DFT results

When a Cd-for-Bi substitution in Y₄Bi₃ (space group No. 220) (1 in 12) is calculated with PBEsol, the density of states within about 0.4 eV of the Fermi level is 0.911 states/eV per atom.

When a neutral vacancy on the Ru sublattice (next to 8 Ru and 4 Ta) in Ta₂Ru₅Co (space group No. 123) (32-atom cell) is calculated with r2SCAN+rVV10, the density of states within about 0.4 eV of the Fermi level is 1.057 states/eV per atom.